Simulation summary

compound & space group & method & absorption of a small sphere in water (400 to 700 nm) [μm²/μm³] & absorption of a small sphere in water (700 to 1350 nm) [μm²/μm³] \\
\hline
tetragonal ordered LaIn$_{0.8}$Al$_{0.2}$ & No. 123 & r2SCAN & 17 & 3.8 \\
tetragonal Rh$_5$Zn & No. 123 & r2SCAN & 7.9 & 1.9 \\
monoclinic Bi$_4$As$_3$Se & No. 6 & r2SCAN+rVV10 & 6.4 & 2.2 \\
monoclinic Ti$_2$Pd$_4$Pt & No. 12 & r2SCAN & 7.7 & 3.7 \\
tetragonal LaIrAl$_5$ & No. 123 & r2SCAN & 16 & 5.8 \\
hexagonal BaPtTe & No. 187 & r2SCAN+rVV10 & 11 & 2.8 \\
DyPd2In & Fm-3m & r2SCAN & 33 & 3.3 \\
tetragonal VRh & No. 123 & r2SCAN & 7.7 & 3.9 \\